{"compound": "Ba2SeF2", "space_group": "I4/mmm", "method": "HSE06", "calculated Eg^dir [eV]": 3.84, "calculated band gap in the presence of spin-orbit coupling [eV]": 3.70, "calculated direct gap Eg,dir with spin-orbit coupling included [eV]": 3.70}